TM run on tetragonal YAu2Al2 in I4/mmm, No. 139 (remark: doubtful: it includes the strain energy of another functional's geometry) finished: formation energy from the elements = -0.6 eV atom⁻¹
PET-OMat-S (machine-learned potential) run on monoclinic Ti6Ni2N in C2/m, No. 12 finished: volume per atom = 14 Å3/atom
DFT-PBEsol run on monoclinic ordered ZnGe0.5Si0.5N2 in Pm, No. 6, neutral Zn monovacancy (4-fold site), 32-atom supercell, referenced to the pure elements finished: ΔE_f = 4.3 eV
TM run on Ba4N2HBr in R-3m, (11-20) surface, 10.0 Å film finished: ionization energy = 2.3 eV
DFT (r2SCAN) run on HfPd2In in P4/mmm, Pb substituting for In, under +1.6% of biaxial strain in the (001) plane (on the ordered crystal's own axes), 1 in 8 finished: electronic DOS in a window of about ±0.4 eV centered on the Fermi energy = 0.453 states/eV per atom
r2SCAN+rVV10 run on orthorhombic CaNi2O5(100) in Pmmn, No. 59, 3.6 Å thick film finished: electron affinity = 4.7 eV
DFT (r2SCAN) run on hexagonal V4AlC2P in P-6m2, No. 187 finished: a-axis length = 2.975 Å, cell length c = 11.96 Å
HSE06+D3(BJ) run on trigonal ordered Hf0.25Zr0.75S1.75Se0.25 in P3m1, No. 156, Nb incorporated on the Zr sublattice (site 1 of 3), 1 in every 9 substituted finished: computed ε(lowest unoccupied) − ε(highest occupied) = 0.000 eV
r2SCAN+D3(BJ) run on RuB2 in Pmmn, Mg substituting for Ru, 1 in 8 finished: electronic DOS in a window of about ±0.4 eV centered on the Fermi energy = 0.237 states/eV per atom
hybrid DFT (HSE06) run on tetragonal Ti6RhCu(100) in I4/mmm, No. 139, 8.5 Å thick film finished: computed electronic band gap = 0.0 eV
r2SCAN+SOC run on rhombohedral Hf2ZrC2 in R-3m, No. 166, Nb incorporated on the Zr sublattice, 1 in every 7 substituted finished: electronic DOS in a window of about ±0.4 eV centered on the Fermi energy = 0.461 states/eV per atom
PET-OMat-S (machine-learned potential) run on cubic TiMnIrSn in F-43m, No. 216 (remark: without LO-TO splitting) finished: highest-frequency Γ mode without LO–TO splitting = 230 1/cm
hybrid DFT (HSE06) run on monoclinic Ag2HgSiSe2Te2 in C2, No. 5, neutral antisite Se on the Si sublattice, 32-atom supercell, referenced to the pure elements (remark: doubtful: it includes the strain energy of another functional's geometry) finished: ΔE_f = 2.6 eV
OFR2 run on CuGaSe2 in I-42m finished: formation energy from the elements = -0.4 eV atom⁻¹ [measured: CuGaSe2 (I-42d): formation enthalpy -316.6 kJ/mol, or -0.8203 eV/atom]
DFT (r2SCAN) run on hexagonal Co12CuPd3 in P-6m2, No. 187 finished: density = 9.668 g cm⁻³, mean NN distance = 2.467 Å, a-axis length = 5.117 Å, cell length c = 8.258 Å, mean interatomic distance between copper and its 12 nearest neighbouring atoms = 2.591 Å, mean interatomic distance between palladium and its 12 nearest neighbouring atoms = 2.599 Å
DFT (r2SCAN) run on orthorhombic Mn5Ge(100) in Cmmm, No. 65, 5.6 Å thick film (remark: doubtful) finished: E_vac − E_F = 4.4 eV